DFT results

r2SCAN meta-GGA predicts that a Cu13Mn3(111) slab (space group Im-3m, cubic) has a surface energy σ of 1.47 J/m2. HSE06 hybrid DFT gives InGa3O6 (space group Cm) a net magnetic moment μ of 0.00 Bohr magnetons per atom.